WZrTa2C2 in P3m1, #156 by GGA-PBEsol -> elastic constant C33 476.1 GPa, elastic constant C44 97.33 GPa, Drude plasma energy (mean over directions) 1.887 eV, Drude plasma energy (in the basal plane) 2.051 eV, Drude plasma energy (along c) 1.506 eV, resistivity times mean free path, ρλ (mean over directions) 43.88 10⁻¹⁶ Ω m²